Compound; Symmetry; System; Functional; Remark; Result
ordered Sn2Si0.5Ge0.5N4; Pm, #6; Al_Sn (site 3 of 4), 25% Al doping; r2SCAN meta-GGA; doubtful: the cell isn't fully relaxed; "total spin magnetic moment of the cell 0.255 Bohr magnetons; largest on-site spin moment 0.093 Bohr magnetons"
ordered In0.5Al1.5O3; R3, #146; N_O (4-fold site), 16.7% N doping; DFT-LDA; -; "total spin magnetic moment of the cell 1 Bohr magnetons; largest on-site spin moment 0.611 Bohr magnetons"
Ni20B6Sn3; Fm-3m; Fe substituting for Ni (3-fold site), 1 in 20; DFT (PBEsol); doubtful; total spin magnetic moment of the cell 0.004 Bohr magnetons
NaCrSe2; R-3m, #166; Ti_Cr, 1 out of 7; TPSS; -; "total spin magnetic moment of the cell 19 Bohr magnetons; largest on-site spin moment 3.064 Bohr magnetons"
ZnSnPAs; Pmm2, #25; Si_As, 25% Si doping; DFT (PBE); doubtful; "total spin magnetic moment of the cell 0.094 Bohr magnetons; largest on-site spin moment 0.013 Bohr magnetons"
BaTiSi3O9; P-6c2, #188; Ba_i⁰, 28 atoms/cell; DFT (PBEsol); doubtful; "total spin magnetic moment of the cell 2 Bohr magnetons; largest on-site spin moment 0.786 Bohr magnetons"
Ag2HfWS6; R3, #146; Li_i⁰, 30 atoms/cell; DFT (PBE); doubtful; "total spin magnetic moment of the cell 0.364 Bohr magnetons; largest on-site spin moment 0.110 Bohr magnetons"
Zr3N4; I41/amd, #141; C_N, 1 out of 16; r2SCAN+D3(BJ)-ATM; doubtful: the cell isn't fully relaxed; "total spin magnetic moment of the cell 0.918 Bohr magnetons; largest on-site spin moment 0.345 Bohr magnetons"
H2CoO2; C2/m, #12; V_H⁰, 30 atoms/cell; rVV10; -; "total spin magnetic moment of the cell 3 Bohr magnetons; largest on-site spin moment 2.594 Bohr magnetons"
Al3P2As; P3m1, #156; Ti_Al (next to 4 P), 1 out of 12; DFT (PBE); -; "total spin magnetic moment of the cell 1 Bohr magnetons; largest on-site spin moment 0.629 Bohr magnetons"
perovskite RbMnF3; Pm-3m, #221; Fe_Mn, 1 out of 8; LDA+U; -; "total spin magnetic moment of the cell 1 Bohr magnetons; largest on-site spin moment 4.659 Bohr magnetons"
YAlO3; R-3c, #167; N_O, 16.7% N doping; PW91; -; "total spin magnetic moment of the cell 1 Bohr magnetons; largest on-site spin moment 0.251 Bohr magnetons"
Na4SeSO8; F222; Cl substituting for O (4-fold site), 1 in 16; DFT-LDA; -; "total spin magnetic moment of the cell 1 Bohr magnetons; largest on-site spin moment 0.253 Bohr magnetons"
Al5GaN6; P31m, #157; N_i⁰, 36 atoms/cell; DFT (PBEsol); -; "total spin magnetic moment of the cell 1 Bohr magnetons; largest on-site spin moment 0.397 Bohr magnetons"
Y3AlN4; R-3m, #166; C_N (next to 6 Y), 1 out of 16; r2SCAN meta-GGA; doubtful; "total spin magnetic moment of the cell 0.948 Bohr magnetons; largest on-site spin moment 0.449 Bohr magnetons"
ordered Sn0.2Si0.8C; Imm2, #44; V_C⁰ (next to 2 Si and 2 Sn), 30 atoms/cell; DFT (PBEsol); doubtful: the moment doesn't fit the electron count, so bands are partly filled on this k-mesh; "total spin magnetic moment of the cell 1.591 Bohr magnetons; largest on-site spin moment 0.142 Bohr magnetons"
Cd3SeTe2; I-4m2; neutral Cd vacancy (next to 4 Te), 30-atom cell; DFT (PBE); -; "total spin magnetic moment of the cell 0.006 Bohr magnetons; largest on-site spin moment 0.000 Bohr magnetons"
Sn2Ge3SiN8; Cm; Ga substituting for Ge (6-fold site), 1 in 6; DFT (PBEsol); doubtful; "total spin magnetic moment of the cell 0.087 Bohr magnetons; largest on-site spin moment 0.017 Bohr magnetons"
ordered In0.2Al0.8N; R3m, #160; V_In⁰, 40 atoms/cell; DFT (PBEsol); doubtful: the moment doesn't fit the electron count, so bands are partly filled on this k-mesh; "total spin magnetic moment of the cell 1.537 Bohr magnetons; largest on-site spin moment 0.363 Bohr magnetons"
Ti2NbVO8; P1, #1; Pb_Ti (site 2 of 2), 1 out of 6; DFT-LDA; -; "total spin magnetic moment of the cell 4 Bohr magnetons; largest on-site spin moment 1.061 Bohr magnetons"
ordered InAl0.5Ga0.5O3; R3, #146; Zn_In (site 2 of 2), 25% Zn doping; DFT (PBEsol); doubtful; total spin magnetic moment of the cell 0.969 Bohr magnetons
K4PtGeF12; P-3m1; neutral H interstitial, 36-atom cell; PW91; -; "total spin magnetic moment of the cell 0.995 Bohr magnetons; largest on-site spin moment 0.649 Bohr magnetons"
β-InSe; -; Cl_Se, 1 out of 16; optB88-vdW; doubtful: the moment doesn't fit the electron count, so bands are partly filled on this k-mesh; "total spin magnetic moment of the cell 0.555 Bohr magnetons; largest on-site spin moment 0.087 Bohr magnetons"
MnSe; R-3m, #166; V_Mn⁰, 28 atoms/cell; DFT-LDA; doubtful: the moment doesn't fit the electron count, so bands are partly filled on this k-mesh; "total spin magnetic moment of the cell 4.118 Bohr magnetons; largest on-site spin moment 4.395 Bohr magnetons"
zinc blende SiC; -; V_C⁰, 54 atoms/cell; DFT (PBEsol); doubtful: the moment doesn't fit the electron count, so bands are partly filled on this k-mesh; "total spin magnetic moment of the cell 0.563 Bohr magnetons; largest on-site spin moment 0.029 Bohr magnetons"
HfSiC2; R3m; B substituting for Si, 1 in 7; WC; doubtful; "total spin magnetic moment of the cell 0.000 Bohr magnetons; largest on-site spin moment 0.000 Bohr magnetons"
AlBN2; P3m1; neutral N vacancy (next to 1 B), under -1% of biaxial strain in the (0001) plane, 36-atom cell; DFT-LDA; -; "total spin magnetic moment of the cell 1 Bohr magnetons; largest on-site spin moment 0.154 Bohr magnetons"
CuAu-I In0.5Al0.5As; -; As_i⁰, 32 atoms/cell; RPBE; doubtful; total spin magnetic moment of the cell 0.922 Bohr magnetons
Hf2N2O; C2/m; neutral Hf vacancy (next to 4 N and 3 O), 30-atom cell; DFT (PBE); -; "total spin magnetic moment of the cell 2 Bohr magnetons; largest on-site spin moment 0.624 Bohr magnetons"
ordered Hf0.5Ti0.5O2; Pmc21, #26; V_Hf⁰, 24 atoms/cell; DFT (PBEsol); -; "total spin magnetic moment of the cell 2 Bohr magnetons; largest on-site spin moment 0.571 Bohr magnetons"
tetragonal WO3; P4/ncc; N substituting for O (next to 1 W), 4.17% N; DFT (PBEsol); doubtful: the cell isn't fully relaxed; "total spin magnetic moment of the cell 1 Bohr magnetons; largest on-site spin moment 0.325 Bohr magnetons"
MgSiO3; Imm2, #44; Al_Si (site 1 of 2), 1 out of 6; DFT (PBEsol); doubtful; "total spin magnetic moment of the cell 0.003 Bohr magnetons; largest on-site spin moment 0.000 Bohr magnetons"